Within PBE0-D3(BJ)//ωB97X-D3(BJ), the gas-phase ion-pair formation e⁻ + BH3(NHMe2) → BH2(NHMe2)⁺ + H⁻ + e⁻ (remark: not checked against measurements) is found to have a thermodynamic energy threshold E_thr at 0 K of 8.95 eV.
Within PBE0-D3(BJ)//ωB97X-D3(BJ), the gas-phase ion-pair formation e⁻ + W(NtBu)2(NMe2)2 → W(NtBu)2(NMe2)⁺ + NMe2⁻ + e⁻ (remark: not checked against measurements) is found to have a thermodynamic energy threshold E_thr at 0 K of 9.65 eV.